| Compound | Symmetry | Theory | Result |
|---|---|---|---|
| PtMnSc2C | P4/mmm, no. 123 | DFT (r2SCAN) | elastic stiffness constant C11 275 GPa; elastic stiffness constant C12 55.8 GPa; elastic stiffness constant C13 60.6 GPa; elastic stiffness constant C33 295 GPa; elastic stiffness constant C44 65.5 GPa; elastic stiffness constant C66 69.2 GPa |
| ScPd5Pt6 | Immm | DFT (r2SCAN) | elastic stiffness constant C44 84.9 GPa; elastic stiffness constant C55 112 GPa; elastic stiffness constant C66 81.8 GPa |
| Np2Fr2O7 | C2/m, no. 12 | DFT (r2SCAN) | elastic stiffness constant C46 0.1 GPa |
| PtRh2Co | P4/mmm, no. 123 | DFT (r2SCAN) | elastic stiffness constant C11 363 GPa; elastic stiffness constant C12 165 GPa; elastic stiffness constant C13 202 GPa; elastic stiffness constant C33 368 GPa; elastic stiffness constant C44 175 GPa; elastic stiffness constant C66 130 GPa |